Calculated properties

[DFT (r2SCAN)] intermetallic LaMg3Zn [P21/m]: formation energy = -0.14 eV/atom
[DFT (r2SCAN)] iron palladium selenide Fe2PdSe4 [C2/m]: resistivity times mean free path along worst axis = 46.1 ×10⁻¹⁶ Ω m²